{"compound": "Y8Bi2Te3S3", "space_group": "C2/m", "method": "OFR2", "remark": "doubtful: it includes the strain energy of another functional's geometry", "energy of mixing from Y4BiTe3 and Y4BiS3 in the Cmmm structure [meV/atom]": 64.97}